First-principles data

When Pd<sub>4</sub>Y<sub>3</sub>Si<sub>4</sub> (Immm, No. 71) is calculated with r²SCAN, the absorption of a small sphere in water (400 to 700 nm) is 27 μm²/μm³ and the absorption of a small sphere in water (700 to 1350 nm) is 7.4 μm²/μm³.
When Ba3Rh4Ga4 (I-43m) is calculated with r²SCAN, the states at the Fermi level per eV per atom of its element (Ba 5d) is 0.55, the states at the Fermi level per eV per atom of its element (Rh 4d) is 0.81, the states at the Fermi level per eV per atom of its element (Ga 4s) is 0.11 and the states at the Fermi level per eV per atom of its element (Ga 4p) is 0.58.
When GaRu<sub>2</sub>Ca<sub>2</sub> (Immm, No. 71) is calculated with r²SCAN, the field gradient Vzz (Ca) is -3.30 ×10²¹ V/m², the field gradient's asymmetry (Ca) is 0.55, the quadrupole coupling size (Ca) is 3.26 MHz, the highest NQR line (Ca) is 0.676 MHz, the field gradient Vzz (Ru) is 11.5 ×10²¹ V/m² and the field gradient's asymmetry (Ru) is 0.21.
We ran r²SCAN on Pd<sub>5</sub>Fe<sub>3</sub> (P4/mmm, No. 123) and found that its log moment slope with log volume is 0.29 and its hydrostatic bulk modulus is 176 GPa.
We ran r2SCAN+U on NiHgF<sub>2</sub> (Fdd2, No. 43) and found that its mean spins with what they induce (Ni) is 2 μB.
We ran r²SCAN on LaCo3Cu2 (P6/mmm) and found that its volume is 15 Å³ per atom.
When W<sub>2</sub>Ti<sub>4</sub>C<sub>3</sub>As<sub>3</sub> (C2/c, No. 15) is calculated with r²SCAN, the states at the Fermi level per eV per atom of its element (Ti 3d) is 0.52, the states at the Fermi level per eV per atom of its element (W 5d) is 0.46, the states at the Fermi level per eV per atom of its element (C 2p) is 0.053, the states at the Fermi level per eV per atom of its element (As 4s) is 0.009 and the states at the Fermi level per eV per atom of its element (As 4p) is 0.086.
When Cs<sub>3</sub>Pb<sub>2</sub>C<sub>3</sub>O<sub>9</sub>I (C2/m, No. 12) is calculated with r²SCAN, the elastic constant (C46) is 0.3 GPa.
When Sr4Pt4Si (P42/n) is calculated with r²SCAN, the plasma frequency is 2.57 eV, the rms Fermi velocity is 3.79 ×10⁵ m/s, the resistivity times mean free path is 30.6 ×10⁻¹⁶ Ω m², the lowest plasma frequency is 2.51 eV, the highest plasma frequency is 2.60 eV and the resistivity times mean free path along best axis is 29.9 ×10⁻¹⁶ Ω m².
We ran r²SCAN on Ir<sub>3</sub>La (R-3m, No. 166) and found that its electrons per atom (filled shells, La 5d) is 2.2, its band centre from the Fermi level (filled shells, La 5d) is -2.95 eV, its electrons per atom (filled shells, La 4f) is 0.2, its band centre from the Fermi level (filled shells, La 4f) is -1.88 eV, its electrons per atom (filled shells, Ir 5d) is 7.9 and its band centre from the Fermi level (filled shells, Ir 5d) is -2.94 eV.
We ran r²SCAN on TaTi<sub>2</sub>C<sub>3</sub> (Pnma, No. 62) and found that its shear modulus is 221 GPa, its Young's modulus is 529 GPa, its Poisson ratio is 0.20, its density is 8.25 g/cm³, its hydrostatic bulk modulus is 291 GPa and its universal anisotropy index is 0.02.
We ran r²SCAN on Mg2Pt2Zn3 (C2/m) and found that its colour CIELAB (L*) is 88, its colour CIELAB (a*) is -1, its colour CIELAB (b*) is 14 and its colour CIELAB (C*) is 14.
When rutile-type MgH<sub>2</sub> is calculated with r²SCAN, the electron density of states mass is 1.3 m_e, the effective density of conduction states at 300 K is 3.7e+19 per cm³, the distance to the next conduction band is 0.15 eV, the hole mass is 1.4 m_e, the hole density of states mass is 8.8 m_e and the effective density of valence states at 300 K is 6.5e+20 per cm³.
We ran r²SCAN on FeSi-type TcSi and found that its field gradient Vzz (Tc) is -2.13 ×10²¹ V/m², its field gradient's asymmetry (Tc) is 0.00, its quadrupole coupling size (Tc) is 6.66 MHz, its highest NQR line (Tc) is 1.11 MHz, its field gradient Vzz (Si) is -3.40 ×10²¹ V/m² and its field gradient's asymmetry (Si) is 0.00.
We ran r²SCAN on ZnAg<sub>4</sub>Ca (Pmma, No. 51) and found that its field gradient Vzz (Ca) is 0.44 ×10²¹ V/m², its field gradient's asymmetry (Ca) is 0.87, its quadrupole coupling size (Ca) is 0.437 MHz, its highest NQR line (Ca) is 0.086 MHz, its field gradient Vzz (Zn) is 3.17 ×10²¹ V/m² and its field gradient's asymmetry (Zn) is 0.74.
We ran r²SCAN on CuNi<sub>14</sub>Ge (Amm2, No. 38) and found that its electrons per atom (filled shells, Ge 4p) is 3.2 and its band centre from the Fermi level (filled shells, Ge 4p) is -5.14 eV.
When IrNiCoFe (Pmmm, No. 47) is calculated with r²SCAN, the interband ε2 (3 eV) is 20 and the interband ε2 (5 eV) is 6.1.
When RhHoGe (Pnma, No. 62) is calculated with r²SCAN, the states at the Fermi level per eV per atom of its element (Ho 5d) is 0.40, the states at the Fermi level per eV per atom of its element (Rh 4d) is 0.37, the states at the Fermi level per eV per atom of its element (Ge 4s) is 0.024 and the states at the Fermi level per eV per atom of its element (Ge 4p) is 0.29.
We ran r²SCAN on Ni<sub>3</sub>FeGe (C2/c, No. 15) and found that its mean Bader basin volume (Fe) is 10.3 Å³, its mean Bader basin volume (Ni) is 11.1 Å³ and its mean Bader basin volume (Ge) is 13.2 Å³.
When CeCaLiCl<sub>6</sub> (P-31c, No. 163) is calculated with r2SCAN+U, the site moments (Ce) is 0.99 μB.
When Li3BaP2 (C2/m) is calculated with r²SCAN, the volume is 20 Å³ per atom.
We ran r2SCAN+rVV10 on Cs2PCl7 (Fm-3m) and found that its energy of formation is -1.4 eV per atom.
We ran r²SCAN on Ba2Zn3Ga4Al (P-4m2) and found that its interband ε2 (3 eV) is 16 and its interband ε2 (5 eV) is 5.6.
When AuPd<sub>2</sub>Y (P4/mmm, No. 123) is calculated with r²SCAN, the volume is 18 Å³ per atom.
When Li4Pa3PuSe8 (R-3m) is calculated with r²SCAN, the electrons per atom (filled shells, Pa 6d) is 2.6, the electrons per atom (filled shells, Pa 5f) is 1.8, the band centre from the valence band top (filled shells, Pa 5f) is -1.12 eV, the electrons per atom (filled shells, Pu 6d) is 2.0, the electrons per atom (filled shells, Pu 5f) is 5.5 and the band centre from the valence band top (filled shells, Pu 5f) is -0.89 eV.
When Pu<sub>3</sub>HgTl<sub>2</sub>O<sub>12</sub> (P-1, No. 2) is calculated with r2SCAN+U, the net spin moment (with spin-orbit coupling) is 1.87 μB per formula unit.
We ran r2SCAN+rVV10 on C<sub>5</sub>H<sub>4</sub>NBr<sub>3</sub> (C2/m, No. 12) and found that its mean Bader basin volume (C) is 9.8 Å³, its mean Bader basin volume (H) is 5.4 Å³, its mean Bader basin volume (N) is 14.2 Å³ and its mean Bader basin volume (Br) is 38.1 Å³.
We ran r²SCAN on BiTlBa (P3m1, No. 156) and found that its r2SCAN gap without the coupling is 0.71 eV.
When CuScSi<sub>2</sub> (Cmcm, No. 63) is calculated with r²SCAN, the resistivity times mean free path along worst axis is 55.7 ×10⁻¹⁶ Ω m².
When Fr3V3O8 (P-3m1) is calculated with r2SCAN+U shifted to the HSE06 gap, the computed onset above band gap is 0.84 eV, the onset of direct absorption at 10 per μm is 3.55 eV, the direct absorption at 589 nm is 0.00 per μm and the efficiency of an ideal solar cell 0.5 μm thick by direct absorption is 3.9 %.
When Ba2CuAgAu6 (C2/m) is calculated with r²SCAN, the unscreened plasma energy of free electrons is 2.98 eV, the least unscreened plasma energy over polarisations is 2.08 eV, the lowest plasmon is 8.05 eV, the plasmonic quality −ε1/ε2 at 633 nm is 0.28, the sunlight absorbed by an opaque piece is 44 % and the daylight through a 10 nm film is 34 %.
We ran r2SCAN+U on SrMn(BO3)2 (R-3) and found that its distance to the next valence band of its spin is 0.02 eV.